Simulation summary

According to LDA, SnGe4CSi2 [P1, triclinic] (remark: doubtful: it includes the strain energy of another functional's geometry) has a formation energy referenced to the I-4 phases of SnGe5Si2 and SnC5Si2 of 76.20 meV per atom.